First-principles data

At the r2SCAN+rVV10 level, the Ir(100) surface carrying 10.2 adsorbed sulfur atoms per nm², with no termination before adsorption (1.18 nm² surface cell) (remark: from a provisional projection) shows an average S–Ir ICOHP of added S bonded to 4 Ir of -2.72 eV and an average S–Ir ICOBI of added S atoms coordinated to 4 Ir of 0.41.